compound; space group; method; remark; Fermi-surface average of vF [10⁵ m/s]
InBSbAs; R3m; revPBE; doubtful; 10.73